- Be2Si2SbAs3 (Pmma): r2SCAN net magnetization 0.00 μB per atom
- Nd3Er4Pt3 (P63mc): r2SCAN shear modulus G 17 GPa, Young's modulus E 48 GPa
- Cu3As (I-43d), (100) surface: r2SCAN surface energy 0.92 J m⁻²
- Cs8Zn8Mo12O47(O2) (P1): r2SCAN net magnetization 0.00 μB per atom
- MgSnS2 (P21/m): HSE06+D3 computed energy band gap 1.42 eV
- MgNi3N (Pm-3m): r2SCAN computed energy band gap 0.00 eV
- ZrTi2O6 (P1): HSE06 net magnetization 0.00 μB per atom
- LiMgCl3 (R3c): r2SCAN+rVV10 mass per unit volume 2.35 g cm⁻³, decomposition energy ΔE_d (compound minus competing phases) 19 meV atom⁻¹, atomization energy per atom 3.63 eV per atom
- La5Bi3 (P63/mcm): r2SCAN+rVV10 shear modulus G 29 GPa, Young's modulus E 73 GPa
- Cs2S3O10 (P-1): HSE06 computed direct band gap 7.23 eV
- La3ZnGaSeS6 (P63): r2SCAN+rVV10 atomic volume 23.5 Å³ per atom
- Zn15PdTe15 (Pmn21), (010) surface: r2SCAN ionization potential (IP) 4.98 eV
- GdCd11O7NS4 (P1): r2SCAN mass per unit volume 5.99 g cm⁻³, decomposition energy ΔE_d (compound minus competing phases) 172 meV atom⁻¹, atomization energy per atom 3.24 eV per atom
- HgBeTe2 (I-42d): r2SCAN+rVV10 mass per unit volume 6.94 g cm⁻³, decomposition energy ΔE_d (compound minus competing phases) 13 meV atom⁻¹, atomization energy per atom 2.69 eV per atom
- PdF2-type NiF2 (Pa-3), ion: F, by: vacancy, directions: 3: r2SCAN+U (on a learned potential's structures, which DFT didn't relax again where its forces were small, with any size correction from that potential's own relaxations) 3D F vacancy migration barrier 0.42 eV
- NaNdGa4Se8 (Fddd): r2SCAN+rVV10 (remark: 4f moments left out) net magnetization 0.00 μB per atom